Computed values

compound	case	theory	remark	result
reaction Ir(CH3C(O)CHC(CH2)O)(acac)2* → Ir(acac)2* + CH3C(O)CHC(CH2)O* on Si-terminated IrSi(011) (axes b < a < c)	acac: acetylacetonate	rev-vdW-DF2	this method missed its lab check; the barrier may be too low, as DFT didn't follow the whole path; DFT didn't follow the whole path	activation barrier from the adsorbed reactant 1.12 eV
gas-phase silylation WH2Cp2 + SiH4 → WH2(SiH3)Cp + CpH	-	PW6B95-D3(BJ)//ωB97X-D3(BJ)	not checked against measurements; the saddle lies below the separated products; part of the path wasn't followed, so the barrier may be higher; strong spin-orbit coupling is left out	activation enthalpy at 298 K (from separated reactants, triplet path) 248.2 kJ/mol
a-SiO2 (4.1 OH/nm²)	surface O atom (bonded to Si, and to Si of the adsorbate; 0.3 Å below the adsorbate-free surface's top heavy atom; one of 2 alike) beside the adsorbed product of the step O-H* + O-SiCl3* → (O)2SiCl2* + HCl (earlier: SiCl4 binds at O-H and loses Cl as HCl), coverage 0.69 per nm²	r2SCAN+rVV10	one small patch, and a learned potential made the glass; the surface is metastable, as it has a lower form; the product may have lower forms	bond length O-Si 1.63 Å; bond length O-Si (to the adsorbate) 1.62 Å
gaseous GeMe3(CH2Ph)	name: (benzyl)trimethylgermane	binary-encounter-Bethe (BEB) theory on Hartree-Fock orbitals with an ωB97M-V threshold	not checked against measurements	peak total electron-impact ionization cross section 27.2 Å²; electron energy at the peak of the ionization cross section 72 eV
gas-phase ion-pair formation e⁻ + WO2(OMe) → WO(OMe)⁺ + O⁻ + e⁻	-	B2GP-PLYP-D3(BJ)//ωB97X-D3(BJ)	not checked against measurements; a ground state's spin is unsure	thermochemical threshold energy at 0 K 13.61 eV
bare TiC(100) surface	HfCl4 adsorbed on a full inhibitor layer of butanethiol (bound by BuSH → C4H9S* + H*; 2.5 per nm²), less one molecule per cell,, 1.21 nm² cell	rev-vdW-DF2//r2SCAN+rVV10	not checked against measurements	molecular adsorption energy (negative if bound) -2.68 eV
HfO2(-111) (monoclinic, hydroxylated, 2.3 terminal OH nm⁻² + 2.3 bridging OH nm⁻²)	C atom (bonded to 3 H and C; 1.6 Å above the adsorbate-free surface's top heavy atom) of intact adsorbed ZnEt2, coverage 0.76 per nm²	HSE06 ΔSCF on r2SCAN+rVV10 geometries	its lab check passed, but had no case like this	core-level C 1s binding energy (from the vacuum level of the adsorbate-free surface, calibrated to one measured line) 289.51 eV
gas-phase dissociation W(CO)4(NCMe) → W(CO)4 + MeCN	NCMe: acetonitrile	B2GP-PLYP-D3(BJ)//ωB97X-D3(BJ)	not checked against measurements	bond dissociation energy at 0 K 1.72 eV